{"compound": "H₃PO₄-assisted hydrolysis of the Si–O bond in Si(OH)₃-OGa(OH)₂(H₂O) (gallium silicate cluster model) in aqueous solution", "system": "3 extra explicit H2O, [etchant] = 1 M, associative pathway", "method": "LC-ωPBE-D3(BJ)/SMD//B3LYP-D4", "remark": "this method missed its lab check; includes the metal's uptake of water; the metal may hold too few waters; forms with a further bridge, which can be much lower, were left out", "Gibbs energy of the first transition state relative to the separated reactants (Si-O forms and 2 H transfers, 25 °C) [kJ/mol]": 48.4, "Gibbs energy of the intermediate relative to the separated reactants (adduct, 25 °C) [kJ/mol]": 25.9, "Gibbs energy of the second transition state relative to the separated reactants (Si-O breaks, 25 °C) [kJ/mol]": 38.7}
{"compound": "aqueous reaction SiF₃-NHSiH₃ + OH⁻ (Si–N scission, SiN_x cluster model)", "system": "4 extra explicit H2O, [etchant] = 1 M, associative pathway", "method": "r2SCAN-D4/SMD//B3LYP-D4", "remark": "this method missed its lab check; the vibrations don't confirm a saddle", "Gibbs energy of the first transition state relative to the separated reactants (Si-O forms and H transfer, 25 °C) [kJ/mol]": 20.5}
{"compound": "Si-Ge bond oxidation by H₂O₂ + HF in water (SiGe, cluster model Si(OH)₃-GeH₃)", "system": "extra explicit H2O: 3, etchant: 1 M and preassociated, oxidation: multistep", "method": "r2SCAN-D4/SMD//B3LYP-D4", "remark": "this method missed its lab check; in ωB97M-V/SMD it lies below a neighboring minimum, so is no barrier from that side", "Gibbs energy of the first transition state relative to the separated reactants (Si-O forms and H transfer, 25 °C) [kJ/mol]": 53.7}
{"compound": "the aqueous cleavage of the Si-H bond of Si(OSiH3)(SiH3)2-H (a cluster model of silicon's native oxide) by HF2⁻", "system": "3 further explicit waters, etchant at 1 mol/L, associative path", "method": "ωB97M-V/SMD//B3LYP-D4", "remark": "this method missed its lab check; no saddle was found, so a constrained structure stands in for it", "Gibbs energy of the first transition state relative to the separated reactants (Si-F forms, 25 °C) [kJ/mol]": 29.8}
{"compound": "Si-O bond breaking by HF₂⁻(aq) in SiO₂ modeled as a SiF₃-OSiH₃ cluster", "system": "1 M etchant, no further explicit water, associative path", "method": "LC-ωPBE-D3(BJ)/SMD//B3LYP-D4", "remark": "this method missed its lab check; no saddle was found, so a constrained structure stands in for it; with so few waters the separated reactants lie too high, so the etchant seems too reactive", "Gibbs energy of the first transition state relative to the separated reactants (Si-F forms, 25 °C) [kJ/mol]": 22.9}
{"compound": "aqueous cleavage of the Si-O bond of Si(CH₃)₂-O in the ring Si(CH₃)₂O(SiH₂O) (a cluster model of a low-k organosilicate) by HF", "system": "3 extra explicit H2O, [etchant] = 1 M, associative pathway", "method": "ωB97M-V/SMD//B3LYP-D4", "remark": "this method missed its lab check; a structure keeps a stray imaginary mode", "Gibbs energy of the first transition state relative to the separated reactants (Si-F forms and H transfer, 25 °C) [kJ/mol]": 36.2, "Gibbs energy of the intermediate relative to the separated reactants (adduct, 25 °C) [kJ/mol]": 26.1, "Gibbs energy of the second transition state relative to the separated reactants (Si-O breaks, 25 °C) [kJ/mol]": 32.9}
{"compound": "F⁻-induced Ge-Si bond rupture with NH₄⁺ present in the GeH₂(OH)-SiH₃ cluster model of SiGe in aqueous media", "system": "3 extra explicit H2O, [preassociated etchant] = 1 M, associative mechanism", "method": "ωB97M-V/C-PCM//B3LYP-D4", "remark": "this method missed its lab check; no saddle was found, so a constrained structure stands in for it", "Gibbs energy of the first transition state relative to the separated reactants (Ge-F forms, 25 °C) [kJ/mol]": 49.7, "Gibbs energy of the second transition state relative to the separated reactants (Ge-Si breaks, 25 °C) [kJ/mol]": 133.3}
{"compound": "wet-chemical oxidation by H₂O₂ with added F⁻ of the Si-C bond of SiF₃-CH₂SiH₃, a molecular cluster representing SiC or SiCO, in water", "system": "extra explicit H2O: 3, etchant: 1 M and preassociated, oxidation: multistep", "method": "ωB97M-V/SMD//B3LYP-D4", "remark": "this method missed its lab check; no saddle was found, so a constrained structure stands in for it; in ωB97M-V/SMD it lies below a neighboring minimum, so is no barrier from that side", "Gibbs energy of the first transition state relative to the separated reactants (Si-F forms, 25 °C) [kJ/mol]": 21.4}
{"compound": "the aqueous cleavage of the Si-N bond of SiF3-NHSiH3 (a cluster model of silicon nitride) by H3PO4", "system": "4 further explicit waters, etchant at 1 mol/L, associative path", "method": "PBE0-D3(BJ)/SMD//B3LYP-D4", "remark": "this method missed its lab check", "Gibbs energy of the first transition state relative to the separated reactants (Si-O forms, 25 °C) [kJ/mol]": 23.1, "Gibbs energy of the first intermediate relative to the separated reactants (adduct, 25 °C) [kJ/mol]": -3.0, "Gibbs energy of the second transition state relative to the separated reactants (H transfer, 25 °C) [kJ/mol]": 13.8, "Gibbs energy of the second intermediate relative to the separated reactants (adduct, 25 °C) [kJ/mol]": -7.8, "Gibbs energy of the third transition state relative to the separated reactants (Si-O forms, 25 °C) [kJ/mol]": 13.4, "Gibbs energy of the third intermediate relative to the separated reactants (adduct, 25 °C) [kJ/mol]": -32.5}
{"compound": "B-O bond of BF₂-OSi(OH)₃ (model cluster of borosilicate glass) cleaved in water by HF with added HCl", "system": "3 extra explicit H2O, [preassociated etchant] = 1 M, associative mechanism", "method": "ωB97M-V/SMD//B3LYP-D4", "remark": "this method missed its lab check; no saddle was found, so a constrained structure stands in for it", "Gibbs energy of the first transition state relative to the separated reactants (B-F forms and H transfer, 25 °C) [kJ/mol]": 16.2, "Gibbs energy of the third transition state relative to the separated reactants (B-O breaks, 25 °C) [kJ/mol]": 33.3}
{"compound": "hydrolytic cleavage of Si-O in Si(OH)F₂-OH facilitated by H₃PO₄, in water", "system": "3 extra explicit H2O, [etchant] = 1 M, associative pathway", "method": "PBE0-D3(BJ)/SMD//B3LYP-D4", "remark": "this method missed its lab check", "Gibbs energy of the first transition state relative to the separated reactants (Si-O forms, 25 °C) [kJ/mol]": 37.3, "Gibbs energy of the first intermediate relative to the separated reactants (adduct, 25 °C) [kJ/mol]": 32.9, "Gibbs energy of the second transition state relative to the separated reactants (H transfer, 25 °C) [kJ/mol]": 31.6, "Gibbs energy of the third intermediate relative to the separated reactants (adduct, 25 °C) [kJ/mol]": 24.1, "Gibbs energy of the fourth transition state relative to the separated reactants (Si-O breaks, 25 °C) [kJ/mol]": 29.9, "Gibbs energy of the product complex relative to the separated reactants (25 °C) [kJ/mol]": 3.3}
{"compound": "the aqueous cleavage of the Ge-Se bond of GeH2(OH)-SeGeH3 (a cluster model of GeSe) by HCl", "system": "3 further explicit waters, etchant at 1 mol/L, its parts already together, associative path", "method": "r2SCAN-D4/SMD//B3LYP-D4", "remark": "this method missed its lab check; no saddle was found, so a constrained structure stands in for it", "Gibbs energy of the first transition state relative to the separated reactants (Ge-Cl forms, 25 °C) [kJ/mol]": 54.2}
{"compound": "H₃PO₄-mediated Si–O bond scission in the SiO₂ model cluster Si(OH)F₂-OSiH₃ in water", "system": "+1 explicit H2O, [etchant] = 1 M, associative route", "method": "LC-ωPBE-D3(BJ)/SMD//B3LYP-D4", "remark": "this method missed its lab check; in ωB97M-V/SMD it lies below a neighboring minimum, so is no barrier from that side", "Gibbs energy of the first transition state relative to the separated reactants (Si-O forms, 25 °C) [kJ/mol]": 30.1, "Gibbs energy of the second transition state relative to the separated reactants (H transfer, 25 °C) [kJ/mol]": 46.2}
{"compound": "aqueous cleavage of the Si-O bond of Si(CH3)(OH)2-OSiH3 (a cluster model of a low-k organosilicate) by H2O2 (keeping its O-O bond)", "system": "3 extra explicit H2O, [etchant] = 1 M, associative pathway", "method": "LC-ωPBE-D3(BJ)/SMD//B3LYP-D4", "remark": "this method missed its lab check; in ωB97M-V/SMD it lies below a neighboring minimum, so is no barrier from that side", "Gibbs energy of the first transition state relative to the separated reactants (Si-O forms and 2 H transfers, 25 °C) [kJ/mol]": 97.0, "Gibbs energy of the second transition state relative to the separated reactants (H transfer, 25 °C) [kJ/mol]": 99.5}
{"compound": "aqueous cleavage of the B-O bond of BF2-OSi(OH)3 (a cluster model of borosilicate glass) by HO2⁻ (keeping its O-O bond)", "system": "3 extra explicit H2O, [etchant] = 1 M, associative pathway", "method": "ωB97M-V/SMD//B3LYP-D4", "remark": "this method missed its lab check; no saddle was found, so a constrained structure stands in for it", "Gibbs energy of the first transition state relative to the separated reactants (B-O forms and 2 H transfers, 25 °C) [kJ/mol]": -13.5, "Gibbs energy of the third transition state relative to the separated reactants (B-O breaks, 25 °C) [kJ/mol]": -2.4}
{"compound": "aqueous cleavage of the In-O bond of In(OH)2(H2O)-OZn(OH)(H2O)2 (a cluster model of an oxide of In, Ga, Zn or Sn, such as IGZO or ITO) by F⁻", "system": "with 3 extra explicit water molecules and 1 M etchant, route where the new group first attaches to the metal", "method": "PBE0-D3(BJ)/SMD//B3LYP-D4", "remark": "this method missed its lab check; includes the metal's uptake of water; the metal may hold too few waters; forms with a further bridge, which can be much lower, were left out", "Gibbs energy of the first transition state relative to the separated reactants (In-F forms, 25 °C) [kJ/mol]": 31.3, "Gibbs energy of the first intermediate relative to the separated reactants (with the bond whole and a new group other than water on the metal, 25 °C) [kJ/mol]": -3.1, "Gibbs energy of the second transition state relative to the separated reactants (2 H transfers, 25 °C) [kJ/mol]": 20.8, "Gibbs energy of the second intermediate relative to the separated reactants (with the bond whole and a new group other than water on the metal, 25 °C) [kJ/mol]": 19.8, "Gibbs energy of the third transition state relative to the separated reactants (In-O breaks, 25 °C) [kJ/mol]": 24.8}
{"compound": "hydrolysis of the Si–Ge bond in the SiGe cluster model SiH₂(GeH₃)-GeH₃ by H2O in aqueous solution", "system": "6 additional explicit water molecules, pure water, associative mechanism", "method": "LC-ωPBE-D3(BJ)/SMD//B3LYP-D4", "remark": "this method missed its lab check; in ωB97M-V/SMD it lies below a neighboring minimum, so is no barrier from that side", "Gibbs energy of the first transition state relative to the separated reactants (Si-O forms and 2 H transfers, 25 °C) [kJ/mol]": 96.9, "Gibbs energy of the third transition state relative to the separated reactants (2 H transfers, 25 °C) [kJ/mol]": 98.6}
{"compound": "aqueous reaction SiH₃-OH + H₃O⁺ (acid hydrolysis of the Si-O bond)", "system": "3 extra explicit H2O, [etchant] = 1 M, associative pathway", "method": "ωB97M-V/C-PCM//B3LYP-D4", "remark": "this method missed its lab check; in ωB97M-V/SMD it lies below a neighboring minimum, so is no barrier from that side; probably too high, as the hydronium must stay beside the bond", "Gibbs energy of the first transition state relative to the separated reactants (Si-O forms and H transfer, 25 °C) [kJ/mol]": 36.4, "Gibbs energy of the second transition state relative to the separated reactants (Si-O breaks and H transfer, 25 °C) [kJ/mol]": 41.3}
{"compound": "SiF₃–OSiH₃ + H₃O⁺(aq) (Si–O acid hydrolysis, SiO₂ cluster model)", "system": "2 extra explicit H2O, [etchant] = 1 M, associative pathway", "method": "LC-ωPBE-D3(BJ)/SMD//B3LYP-D4", "remark": "this method missed its lab check; the vibrations don't confirm a saddle; probably too high, as the hydronium must stay beside the bond", "Gibbs energy of the first transition state relative to the separated reactants (Si-O forms, 25 °C) [kJ/mol]": 65.8}
{"compound": "HF-mediated Si–Ge bond scission in the SiGe model cluster SiH₂(GeH₃)-GeH₃ in water", "system": "+1 explicit H2O, [etchant] = 1 M, associative route", "method": "DLPNO-CCSD(T)/CBS//B3LYP-D4 plus ωB97M-V/SMD solvation", "remark": "this method missed its lab check; no saddle was found, so a constrained structure stands in for it; in ωB97M-V/SMD it lies below a neighboring minimum, so is no barrier from that side", "Gibbs energy of the first transition state relative to the separated reactants (Si-F forms and H transfer, 25 °C) [kJ/mol]": 138.8}
{"compound": "the aqueous cleavage of the Si-Si bond of Si(OH)3-SiH2SiH3 (a cluster model of silicon) by water", "system": "3 further explicit waters, in pure water, associative path", "method": "ωB97M-V/C-PCM//B3LYP-D4", "remark": "this method missed its lab check; in ωB97M-V/SMD it lies below a neighboring minimum, so is no barrier from that side", "Gibbs energy of the first transition state relative to the separated reactants (Si-O forms, 25 °C) [kJ/mol]": 54.8}
{"compound": "edge-site Si–H bond scission of SiH–H by NH₂O⁻ in aqueous solution, modelled with a ten-atom silicon cage capped by H as on a (100) face", "system": "3 extra explicit H2O, [etchant] = 1 M, associative pathway", "method": "r2SCAN-D4/SMD//B3LYP-D4", "remark": "this method missed its lab check; in ωB97M-V/SMD it lies below a neighboring minimum, so is no barrier from that side", "Gibbs energy of the first transition state relative to the separated reactants (Si-O forms, 25 °C) [kJ/mol]": 27.0}
{"compound": "the aqueous oxidation of the Si-Si bond of SiH(SiH3)F-SiH3 (a cluster model of silicon) by H2O2 with F⁻", "system": "3 further explicit waters, etchant at 1 mol/L, its parts already together, multistep oxidation", "method": "ωB97M-V/C-PCM//B3LYP-D4", "remark": "this method missed its lab check; no saddle was found, so a constrained structure stands in for it", "Gibbs energy of the first transition state relative to the separated reactants (Si-O forms and H transfer, 25 °C) [kJ/mol]": 36.7}
{"compound": "aqueous cleavage of the Ge-Ge bond of GeH3-GeH3 (a cluster model of germanium) by NH2O⁻", "system": "reactants plus 3 explicit H2O, etchant conc. 1 M, direct non-adduct route", "method": "ωB97M-V/C-PCM//B3LYP-D4", "remark": "this method missed its lab check; the vibrations don't confirm a saddle", "Gibbs energy of the first transition state relative to the separated reactants (Ge-O forms and Ge-Ge breaks, 25 °C) [kJ/mol]": 80.8}
{"compound": "nucleophilic cleavage of the Si–Br bond in Si(SiH₃)₃–Br (a cluster model for Si following a halogen etch) by the F⁻ anion in aqueous media", "system": "4 extra explicit H2O, [etchant] = 1 M, associative pathway", "method": "r2SCAN-D4/SMD//B3LYP-D4", "remark": "this method missed its lab check; no saddle was found, so a constrained structure stands in for it", "Gibbs energy of the first transition state relative to the separated reactants (Si-F forms, 25 °C) [kJ/mol]": 25.7, "Gibbs energy of the second transition state relative to the separated reactants (Si-Br breaks, 25 °C) [kJ/mol]": -30.6}
{"compound": "H₃O⁺-assisted cleavage of the Nb–O bond by HF in water for the NbO(OH)₂-ONbO(OH)₂ cluster model of Nb₂O₅", "system": "3 additional explicit water molecules, 1 M preassociated etchant, incoming ligand binds to the metal first", "method": "PBE0-D3(BJ)/SMD//B3LYP-D4", "remark": "this method missed its lab check; includes the metal's uptake of water; the metal may hold too few waters; forms with a further bridge, which can be much lower, were left out", "Gibbs energy of the first transition state relative to the separated reactants (Nb-F forms and H transfer, 25 °C) [kJ/mol]": -6.6, "Gibbs energy of the intermediate relative to the separated reactants (with the bond whole and a new group other than water on the metal, 25 °C) [kJ/mol]": -60.2, "Gibbs energy of the second transition state relative to the separated reactants (Nb-O breaks, 25 °C) [kJ/mol]": -26.4, "Gibbs energy of the product complex relative to the separated reactants (25 °C) [kJ/mol]": -44.6}
{"compound": "the aqueous cleavage of the Si-C bond of SiF3-CH2F (a cluster model of a low-k film, as made or after a plasma) by OH⁻", "system": "3 further explicit waters, etchant at 1 mol/L, associative path", "method": "PBE0-D3(BJ)/SMD//B3LYP-D4", "remark": "this method missed its lab check; no saddle was found, so a constrained structure stands in for it", "Gibbs energy of the first transition state relative to the separated reactants (Si-O forms and H transfer, 25 °C) [kJ/mol]": 35.6}
{"compound": "NH₃-facilitated reaction of water with SiH(OH)₂-SiH₃ (a silicon cluster model) that breaks the Si–Si bond in aqueous solution", "system": "3 extra explicit H2O, [etchant] = 1 M, associative pathway", "method": "DLPNO-CCSD(T)/CBS//B3LYP-D4 plus ωB97M-V/SMD solvation", "remark": "this method missed its lab check; in ωB97M-V/SMD it lies below a neighboring minimum, so is no barrier from that side", "Gibbs energy of the first transition state relative to the separated reactants (Si-O forms, 25 °C) [kJ/mol]": 49.8, "Gibbs energy of the second transition state relative to the separated reactants (H transfer, 25 °C) [kJ/mol]": 57.8}
{"compound": "the aqueous cleavage of the Si-N bond of Si(OH)3-NHSiF3 (a cluster model of silicon nitride) by OH⁻", "system": "3 further explicit waters, etchant at 1 mol/L, associative path", "method": "r2SCAN-D4/SMD//B3LYP-D4", "remark": "this method missed its lab check", "Gibbs energy of the first transition state relative to the separated reactants (Si-O forms and H transfer, 25 °C) [kJ/mol]": 33.4, "Gibbs energy of the intermediate relative to the separated reactants (adduct, 25 °C) [kJ/mol]": 3.8, "Gibbs energy of the product complex relative to the separated reactants (25 °C) [kJ/mol]": -43.6}
{"compound": "the aqueous cleavage of the Si-N bond of Si(NH2)2(OH)-NHSiH3 (a cluster model of silicon nitride) by water", "system": "6 further explicit waters, in pure water, associative path", "method": "LC-ωPBE-D3(BJ)/SMD//B3LYP-D4", "remark": "this method missed its lab check; in ωB97M-V/SMD it lies below a neighboring minimum, so is no barrier from that side", "Gibbs energy of the first transition state relative to the separated reactants (Si-O forms, 25 °C) [kJ/mol]": 44.3, "Gibbs energy of the second transition state relative to the separated reactants (H transfer, 25 °C) [kJ/mol]": 40.4, "Gibbs energy of the third transition state relative to the separated reactants (2 H transfers, 25 °C) [kJ/mol]": 34.3, "Gibbs energy of the fifth transition state relative to the separated reactants (H transfer, 25 °C) [kJ/mol]": 11.2, "Gibbs energy of the sixth transition state relative to the separated reactants (Si-N breaks, 25 °C) [kJ/mol]": 0.7}
{"compound": "the aqueous cleavage of the Si-Si bond of SiF3-Si(SiH3)2GeH3 (a cluster model of SiGe) by HF", "system": "3 further explicit waters, etchant at 1 mol/L, associative path", "method": "ωB97M-V/SMD//B3LYP-D4", "remark": "this method missed its lab check; in ωB97M-V/SMD it lies below a neighboring minimum, so is no barrier from that side", "Gibbs energy of the first transition state relative to the separated reactants (Si-F forms and H transfer, 25 °C) [kJ/mol]": 26.2}
{"compound": "In–O bond rupture by aqueous H₃PO₄ attack on indium silicate modeled as the [In(OH)₃–OSi(OH)₃]⁻ cluster", "system": "with 3 extra explicit water molecules and 1 M etchant, route where the new group first attaches to the metal", "method": "PBE0-D3(BJ)/SMD//B3LYP-D4", "remark": "this method missed its lab check; includes the metal's uptake of water; the metal may hold too few waters; forms with a further bridge, which can be much lower, were left out", "Gibbs energy of the first transition state relative to the separated reactants (In-O forms and In-O breaks, 25 °C) [kJ/mol]": -33.2, "Gibbs energy of the product complex relative to the separated reactants (25 °C) [kJ/mol]": -58.6}